Calculated properties

Pt3NiSi4 (Pm, #6), (001) biaxial strain, ε = +1%; GGA-PBE; unit-cell parameter a: 5.555 angstrom; lattice parameter b: 3.605 angstrom; unit cell dimension c: 5.891 angstrom; crystallographic density D_x: 10.64 g cm⁻³; mean nearest-neighbour distance: 2.392 angstrom; minimum first-shell distance around Si: 2.367 angstrom
EuGaO3 (C2/m); GGA-PBEsol; unit-cell parameter a: 12.90 angstrom; lattice parameter b: 3.667 angstrom; unit cell dimension c: 5.814 angstrom; crystallographic density D_x: 6.521 g cm⁻³; mean nearest-neighbour distance: 1.975 angstrom; conventional-cell β: 93.07 degrees
MgCo2V2O8 (C2/m, #12); PBE+U; unit-cell parameter a: 10.01 angstrom; lattice parameter b: 6.029 angstrom; unit cell dimension c: 5.846 angstrom; conventional-cell β: 123.0 degrees
Pb2SSe (P4/nmm, #129), uniaxially strained by -2.4% along [001]; r2SCAN meta-GGA; unit-cell parameter a: 4.308 angstrom; unit cell dimension c: 11.89 angstrom; crystallographic density D_x: 7.911 g cm⁻³; mean nearest-neighbour distance: 2.936 angstrom; minimum first-shell distance around Pb: 2.899 angstrom; longest Pb bond length in the first coordination shell: 3.046 angstrom
SnSi5 (Imm2, #44), at p = 1 GPa; GGA-PBEsol; unit-cell parameter a: 3.949 angstrom; lattice parameter b: 11.85 angstrom; unit cell dimension c: 5.603 angstrom; crystallographic density D_x: 3.284 g cm⁻³; mean nearest-neighbour distance: 2.376 angstrom; minimum first-shell distance around Sn: 2.539 angstrom
Hf2Zr2Se5Te3 (Pm, #6); PBE+D3(BJ); unit-cell parameter a: 9.098 angstrom; lattice parameter b: 3.768 angstrom; unit cell dimension c: 9.105 angstrom; crystallographic density D_x: 7.012 g cm⁻³; mean nearest-neighbour distance: 2.717 angstrom; conventional-cell β: 92.05 degrees
Sn3SiGe4 (P3m1), -0.5% biaxial strain in the (11-20) plane; GGA-PBE; unit-cell parameter a: 4.253 angstrom; unit cell dimension c: 14.11 angstrom; crystallographic density D_x: 5.032 g cm⁻³; mean nearest-neighbour distance: 2.569 angstrom; minimum first-shell distance around Ge: 2.460 angstrom; longest Ge bond length in the first coordination shell: 2.667 angstrom
LaYO3 (lanthanum yttriate) (P3m1, #156), (11-20) biaxial strain, ε = -2.4%; GGA-PBE; unit-cell parameter a: 3.768 angstrom; unit cell dimension c: 5.902 angstrom; crystallographic density D_x: 6.162 g cm⁻³; mean nearest-neighbour distance: 2.312 angstrom; minimum first-shell distance around Y: 2.208 angstrom; longest Y bond length in the first coordination shell: 2.248 angstrom
PtSeTe (P3m1, #156); GGA-PBEsol; unit-cell parameter a: 3.915 angstrom; unit cell dimension c: 4.934 angstrom; crystallographic density D_x: 10.18 g cm⁻³; mean nearest-neighbour distance: 2.599 angstrom; minimum first-shell distance around Te: 2.646 angstrom; longest Te bond length in the first coordination shell: 2.646 angstrom
GdAu6In6 (C2/m, #12); PBE+U; unit-cell parameter a: 11.20 angstrom; lattice parameter b: 9.976 angstrom; unit cell dimension c: 5.901 angstrom; conventional-cell β: 121.3 degrees
Sn5Ge3O8 (Cm, #8); rev-vdW-DF2 (remark: doubtful: the cell's symmetry or starting geometry may have kept it from a lower structure); unit-cell parameter a: 4.951 angstrom; lattice parameter b: 4.633 angstrom; unit cell dimension c: 23.33 angstrom; crystallographic density D_x: 5.831 g cm⁻³; mean nearest-neighbour distance: 2.039 angstrom; conventional-cell β: 90.63 degrees
ZrTi3O8 (Cmmm, #65), (010) biaxial strain, ε = -2.4%; GGA-PBE; unit-cell parameter a: 6.470 angstrom; lattice parameter b: 6.741 angstrom; unit cell dimension c: 5.955 angstrom; crystallographic density D_x: 4.640 g cm⁻³; mean nearest-neighbour distance: 1.945 angstrom; minimum first-shell distance around Zr: 2.047 angstrom